{"formula": "gaseous GeCp2", "case": "name: bis(cyclopentadienyl)germanium", "xc": "ωB97M-V//ωB97X-D3(BJ)", "Ge 4p component of the MO hosting the attached electron after anion rearrangement [%]": 88, "C 2p component of the MO hosting the attached electron after anion rearrangement [%]": 10, "square root of the mean-square radius of the rearranged anion's excess-electron orbital [Å]": 2.1}